r²SCAN gives tetragonal Zr4NiPt in I422, no. 97 a small-sphere absorption in water over the 400–700 nm range of 15 μm²/μm³ and a small-sphere absorption in water over the 700–1350 nm range of 4.0 μm²/μm³.
r²SCAN gives monoclinic CuAu3Al2 in C2/m, no. 12 a small-sphere absorption in water over the 400–700 nm range of 15 μm²/μm³ and a small-sphere absorption in water over the 700–1350 nm range of 4.0 μm²/μm³.
r²SCAN gives rhombohedral AcRh2Sn in R-3m, no. 166 a small-sphere absorption in water over the 400–700 nm range of 16 μm²/μm³ and a small-sphere absorption in water over the 700–1350 nm range of 6.7 μm²/μm³.
r²SCAN predicts that tetragonal VCu2Zn3 in P4/mmm, no. 123 has a small-sphere absorption in water over the 400–700 nm range of 14 μm²/μm³ and a small-sphere absorption in water over the 700–1350 nm range of 4.8 μm²/μm³.
r²SCAN gives tetragonal TiCrPt6 in P4/mmm, no. 123 a small-sphere absorption in water over the 400–700 nm range of 8.7 μm²/μm³ and a small-sphere absorption in water over the 700–1350 nm range of 3.1 μm²/μm³.
r²SCAN predicts that hexagonal Hf4CuGaC2 in P-6m2, no. 187 has a small-sphere absorption in water over the 400–700 nm range of 17 μm²/μm³ and a small-sphere absorption in water over the 700–1350 nm range of 6.3 μm²/μm³.
r²SCAN gives hexagonal NdNi4B in P6/mmm, no. 191 a small-sphere absorption in water over the 400–700 nm range of 15 μm²/μm³ and a small-sphere absorption in water over the 700–1350 nm range of 4.3 μm²/μm³.
r²SCAN gives tetragonal PrRuGe in P4/nmm, no. 129 a small-sphere absorption in water over the 400–700 nm range of 15 μm²/μm³ and a small-sphere absorption in water over the 700–1350 nm range of 6.8 μm²/μm³.
r²SCAN predicts that rhombohedral Zr4C2Te in R-3m, no. 166 has a small-sphere absorption in water over the 400–700 nm range of 16 μm²/μm³ and a small-sphere absorption in water over the 700–1350 nm range of 5.8 μm²/μm³.
r2SCAN+rVV10 gives tetragonal Ba2Sr4As3F2 in I4/mmm, no. 139 a small-sphere absorption in water over the 400–700 nm range of 7.2 μm²/μm³ and a small-sphere absorption in water over the 700–1350 nm range of 5.6 μm²/μm³.
r²SCAN gives monoclinic La2Ru2Ge in C2/c, no. 15 a small-sphere absorption in water over the 400–700 nm range of 11 μm²/μm³ and a small-sphere absorption in water over the 700–1350 nm range of 3.6 μm²/μm³.
r²SCAN gives TaW4Mo in P21/m a small-sphere absorption in water over the 400–700 nm range of 11 μm²/μm³ and a small-sphere absorption in water over the 700–1350 nm range of 4.3 μm²/μm³.